Calculated properties

Q: What does BEEF-vdW give for Co2WSiGe in Cmcm?
A: The transverse speed of sound in a polycrystal is 2.072 km/s and the elastic Debye temperature is 296.5 K.

Q: What does MACE-MPA-0 (machine-learned potential) give for Au1 K2 O2 Rb3 Te1 in Pmm2, No. 25?
A: The transverse speed of sound in a polycrystal is 1.702 km/s and the elastic Debye temperature is 176.3 K.

Q: What does SevenNet-l3i5 (machine-learned potential) give for Rb4IBr3F4 in Amm2?
A: The transverse speed of sound in a polycrystal is 1.304 km/s and the elastic Debye temperature is 141.6 K.

Task: estimate the r2SCAN result for Fe1 Ir1 Ta3 V3 in R3, No. 146.
Answer: transverse speed of sound in a polycrystal 2.942 km/s and elastic Debye temperature 398.4 K

Task: estimate the MACE-MPA-0 (machine-learned potential) result for Co1 Ir1 Ni1 W1 in Ama2, No. 40.
Answer: transverse speed of sound in a polycrystal 2.888 km/s and elastic Debye temperature 409.9 K

Q: What does PET-OMat-S (machine-learned potential) give for Ba3 Ca1 N2 Sb2 Sr2 in Fmmm, No. 69?
A: The transverse speed of sound in a polycrystal is 2.437 km/s and the elastic Debye temperature is 256.5 K.

Q: What does MACE-MPA-0 (machine-learned potential) give for MoW2FeS4 in P-1?
A: The transverse speed of sound in a polycrystal is 2.315 km/s and the elastic Debye temperature is 300.1 K.

Q: What does PBEsol give for Pd3TeSe3 in Cm?
A: The transverse speed of sound in a polycrystal is 1.756 km/s and the elastic Debye temperature is 217.3 K.

Q: What does MACE-MPA-0 (machine-learned potential) give for Ge1 O8 Rb8 Si1 in P1, No. 1?
A: The transverse speed of sound in a polycrystal is 1.332 km/s and the elastic Debye temperature is 161.3 K.

Task: estimate the PET-OMAD-S (machine-learned potential) result for Ag1 Al12 Cu1 in C2/m, No. 12.
Answer: transverse speed of sound in a polycrystal 3.153 km/s and elastic Debye temperature 418.5 K

Task: estimate the PBEsol result for Pd5Ni in P4/mmm.
Answer: transverse speed of sound in a polycrystal 2.386 km/s and elastic Debye temperature 332.1 K

Q: What does SevenNet-l3i5 (machine-learned potential) give for As1 Ba3 Be3 H3 P2 in R3, No. 146?
A: The transverse speed of sound in a polycrystal is 2.582 km/s and the elastic Debye temperature is 326.7 K.

Q: What does PET-MAD-S 1.6 (machine-learned potential) give for Po3 Se1 in Im-3m, No. 229?
A: The transverse speed of sound in a polycrystal is 0.975 km/s and the elastic Debye temperature is 102.5 K.

Task: estimate the SevenNet-0+D3(BJ) (machine-learned potential) result for Li4 Nb5 O32 Ta7 in P1, No. 1.
Answer: transverse speed of sound in a polycrystal 2.824 km/s and elastic Debye temperature 413.4 K

Q: What does SevenNet-0 (machine-learned potential) give for Co1 Ir3 Nb4 Pb4 in P-43m, No. 215?
A: The transverse speed of sound in a polycrystal is 1.217 km/s and the elastic Debye temperature is 150.2 K.

Q: What does r2SCAN give for Ag1 Co3 Ni2 in P-6m2, No. 187?
A: The transverse speed of sound in a polycrystal is 2.657 km/s and the elastic Debye temperature is 389.9 K.